Simulation summary

calcium- and silicon-codoped wurtzite AlN, with 8.33% and 8.33% of cation sites occupied, respectively (stress-free, one quasi-random Al40Ca4Si4N48 cell) was studied in r2SCAN+rVV10, where its static permittivity perpendicular to c (at fixed strain) equals 8.39 and its static permittivity along c (at fixed strain) equals 9.95. Within r2SCAN+rVV10, wurtzite Al0.67Sc0.33N with Ca on 8.33% of the cation sites and Hf on 8.33% of the cation sites (stress-free, one quasi-random Al24Sc16Hf4Ca4N48 cell) is found to have a static permittivity perpendicular to c (at fixed strain) of 10.15 and a static permittivity along c (at fixed strain) of 15.88. Within PBEsol, wurtzite Al₀.₆₇Sc₀.₃₃N with 8.33% Ga on the cation sublattice ((0001) film at -2% biaxial strain, one quasi-random Al28Sc16Ga4N48 cell) (remark: not checked against measurements) is found to have a static permittivity perpendicular to c (at fixed strain) of 9.96 and a static permittivity along c (at fixed strain) of 12.46. Within r2SCAN, wurtzite ZnO with Mg on 16.7% of the cation sites ((0001) film at -1% biaxial strain, one quasi-random Zn40Mg8O48 cell) (remark: not checked against measurements) is found to have a static permittivity perpendicular to c (at fixed strain) of 7.86 and a static permittivity along c (at fixed strain) of 8.68. Within r2SCAN, hexagonal wurtzite Al₀.₆₇Sc₀.₃₃N with 8.33% anion-site P doping (stress-free, one quasi-random Al32Sc16P4N44 cell) is found to have a static permittivity perpendicular to c (at fixed strain) of 10.46 and a static permittivity along c (at fixed strain) of 14.00. Within HSE06, wz-AlN with La on 16.7% of all cation sites, ordered into alternate cation layers along c (stress-free, Al40La8N48 cell) is found to have a static permittivity perpendicular to c (at fixed strain) of 11.20 and a static permittivity along c (at fixed strain) of 11.36. Within PBEsol, O-substituted wurtzite Al₀.₇₅Sc₀.₂₅N (anion-site fraction 6.25%) with compensating cation vacancies (cation-site fraction 2.08%) ((0001) film at -2% biaxial strain, one quasi-random Al35Sc12N45O3 cell) (remark: not checked against measurements) is found to have a static permittivity perpendicular to c (at fixed strain) of 9.18 and a static permittivity along c (at fixed strain) of 11.52. Within HSE06, wurtzite GaN with Li on 2.08% of the cation sites and Hf on 4.17% of the cation sites (stress-free, one quasi-random Ga45Hf2LiN48 cell) (remark: not checked against measurements) is found to have a static permittivity perpendicular to c (at fixed strain) of 9.51 and a static permittivity along c (at fixed strain) of 10.79. Within LDA, zinc- and silicon-codoped wurtzite AlN, with 16.7% and 16.7% of cation sites occupied, respectively ((0001) film at -2% biaxial strain, one quasi-random Al32Zn8Si8N48 cell) (remark: not checked against measurements) is found to have a static permittivity perpendicular to c (at fixed strain) of 8.50 and a static permittivity along c (at fixed strain) of 9.73. zinc- and hafnium-codoped wurtzite AlN, with 4.17% and 4.17% of cation sites occupied, respectively (stress-free, one quasi-random Al44Zn2Hf2N48 cell) was studied in r2SCAN+rVV10, where its static permittivity perpendicular to c (at fixed strain) equals 8.12 and its static permittivity along c (at fixed strain) equals 9.84. Within r2SCAN, wurtzite Al₀.₆₇Sc₀.₃₃N with 2.08% B on the cation sublattice (stress-free, one quasi-random Al31Sc16BN48 cell) is found to have a static permittivity perpendicular to c (at fixed strain) of 9.59 and a static permittivity along c (at fixed strain) of 13.73. Within r2SCAN, wurtzite Al₀.₆₇Sc₀.₃₃N with 8.33% Ga on the cation sublattice (stress-free, one quasi-random Al28Sc16Ga4N48 cell) is found to have a static permittivity perpendicular to c (at fixed strain) of 9.62 and a static permittivity along c (at fixed strain) of 13.04. wurtzite GaN in which Be replaces 4.17% of the cations and O replaces 4.17% of the anions (stress-free, one quasi-random Ga46Be2N46O2 cell) was studied in HSE06 (remark: not checked against measurements), where its static permittivity perpendicular to c (at fixed strain) equals 9.45 and its static permittivity along c (at fixed strain) equals 10.26. Within r2SCAN, magnesium- and tantalum-codoped wurtzite GaN, with 4.17% and 2.08% of cation sites occupied, respectively (stress-free, one quasi-random Ga45Mg2TaN48 cell) (remark: not checked against measurements) is found to have a static permittivity perpendicular to c (at fixed strain) of 9.79 and a static permittivity along c (at fixed strain) of 10.98. Within r2SCAN+rVV10, wurtzite AlN doped with Si (6.25% of cation sites), charge-compensated by cation vacancies (2.08% of cation sites) ((0001) film at +3% biaxial strain, one quasi-random Al44Si3N48 cell) (remark: not checked against measurements) is found to have a static permittivity perpendicular to c (at fixed strain) of 8.49 and a static permittivity along c (at fixed strain) of 10.00. Within r2SCAN, boron- and lanthanum-codoped wurtzite AlN, with 12.5% and 12.5% of cation sites occupied, respectively (stress-free, one quasi-random Al36B6La6N48 cell) is found to have a static permittivity perpendicular to c (at fixed strain) of 12.64 and a static permittivity along c (at fixed strain) of 13.81. O-substituted wurtzite AlN (anion-site fraction 6.25%) with compensating cation vacancies (cation-site fraction 2.08%) ((0001) film at +1% biaxial strain, Al47N45O3 cell) was studied in r2SCAN+rVV10 (remark: not checked against measurements), where its static permittivity perpendicular to c (at fixed strain) equals 7.71 and its static permittivity along c (at fixed strain) equals 9.45. Within PBEsol, zinc- and zirconium-codoped wurtzite AlN, with 8.33% and 8.33% of cation sites occupied, respectively ((0001) film at +3% biaxial strain, one quasi-random Al40Zn4Zr4N48 cell) (remark: not checked against measurements) is found to have a static permittivity perpendicular to c (at fixed strain) of 9.99 and a static permittivity along c (at fixed strain) of 13.92. Within r2SCAN+rVV10, wurtzite Al0.67Sc0.33N with B on 8.33% of the cation sites ((0001) film at +1% biaxial strain, one quasi-random Al28Sc16B4N48 cell) (remark: not checked against measurements) is found to have a static permittivity perpendicular to c (at fixed strain) of 10.23 and a static permittivity along c (at fixed strain) of 17.29. wurtzite Al0.67Sc0.33N with Y on 2.08% of the cation sites (stress-free, one quasi-random Al31Sc16YN48 cell) was studied in PBEsol, where its static permittivity perpendicular to c (at fixed strain) equals 10.15 and its static permittivity along c (at fixed strain) equals 14.14. Within r2SCAN, wurtzite GaN with Zn on 33.3% of the cation sites and Nb on 16.7% of the cation sites (stress-free, one quasi-random Ga24Zn16Nb8N48 cell) (remark: not checked against measurements) is found to have a static permittivity perpendicular to c (at fixed strain) of 12.37 and a static permittivity along c (at fixed strain) of 15.45. wurtzite Al₀.₆₇Sc₀.₃₃N with 2.08% In on the cation sublattice (stress-free, one quasi-random Al31Sc16InN48 cell) was studied in LDA, where its static permittivity perpendicular to c (at fixed strain) equals 9.87 and its static permittivity along c (at fixed strain) equals 13.74. Within r2SCAN, wurtzite GaN with 8.33% Sc on the cation sublattice ((0001) film at 0% biaxial strain, one quasi-random Ga44Sc4N48 cell) (remark: not checked against measurements) is found to have a static permittivity perpendicular to c (at fixed strain) of 9.90 and a static permittivity along c (at fixed strain) of 11.19. Within r2SCAN+rVV10, wurtzite AlN with 27.1% Sc on the cation sublattice (stress-free, one quasi-random Al35Sc13N48 cell) is found to have a static permittivity perpendicular to c (at fixed strain) of 9.13 and a static permittivity along c (at fixed strain) of 12.06.